Calculated properties

r2SCAN meta-GGA predicts that orthorhombic tridymite (SiO2) (C2221) (at 1.5 GPa) has a lowest optical phonon at the zone centre (negative if imaginary) of 56.57 cm⁻¹.